Simulation summary

1. clean molybdenum (110) surface, Mo(CO)6 adsorbed on a full inhibitor layer of butyl(dimethylamino)dimethylsilane (bound by SiMe2(nBu)(NMe2) → SiC8H20N* + ½ H2; 2.0 per nm²), surface cell area 1.54 nm²: transition-state theory on optB88-vdW//r²SCAN+rVV10 (remark: not checked against measurements; with estimated vibrations) activation energy of non-dissociative desorption at 250 °C (Arrhenius) 0.57 eV, log10 of the rate coefficient for molecular desorption in s⁻¹ at 150 °C 9.6, log10 of the rate coefficient for molecular desorption in s⁻¹ at 250 °C 11.0, log10 of the rate coefficient for molecular desorption in s⁻¹ at 350 °C 11.8
2. the reaction Cu(iPr-amd)* + O* → Cu(CH3CH(CH3)NC(CH3)NC(CH3)CH3)* + OH* on Cu(111), iPr-amd: N,N'-diisopropylacetamidinate: r²SCAN+rVV10//rev-vdW-DF2 (remark: the same calculation in rev-vdW-DF2 missed its lab check) transition-state energy relative to the separately adsorbed reactants 0.88 eV
3. InGaZnO4 (amorphous, quench rate = 270 K/ps), O atom (bonded to 2 Ga and 1 Zn; 2.20 Å from the defect) at interstitial H (charge -1; as a hydroxyl; nearest metals Zn at 2.4 Å, Zn at 2.5 Å, In at 2.7 Å, In at 2.8 Å and Ga at 3.2 Å): LAK on r²SCAN geometries (remark: such values missed their lab check; a learned potential made the glass; metals trap two of the electrons, and in HSE06 such forms are almost never as stable as charge +1) ¹⁷O quadrupolar coupling constant C_Q -4.46 MHz
4. amorphous SiO2 with 4.1 OH/nm², bis(ethylcyclopentadienyl)ruthenium adsorbed on a full inhibitor layer of butyl(dimethylamino)dimethylsilane (bound by SiMe2(nBu)(NMe2) + H* → SiC6H15* + C2H7N; 2.1 per nm²), surface cell area 1.45 nm²: r²SCAN+rVV10 (remark: one patch of a glass that a learned potential made; the slab has a lower form) smallest separation between an Ru atom of the molecule and an H atom of an inhibitor 2.97 Å, z-position of the precursor Ru relative to the top heavy atom of the undisturbed layer -0.4 Å, Q_Bader(adsorbate) 0.02 e